Within PBEsol on r²SCAN+rVV10 geometries, a free-standing (210) film of 3 cation layers cut from brookite (Pbca) TiO2 (indexed on a 9.2 × 5.4 × 5.1 Å cell, bare) (remark: not checked against measurements; these methods wrongly put other TiO2 phases below rutile) is found to have an energy relative to the bulk rutile (P42/mnm) phase of 244.9 meV per cation and an energy of the crystal that it was cut from relative to the bulk rutile (P42/mnm) phase of -41.9 meV per cation.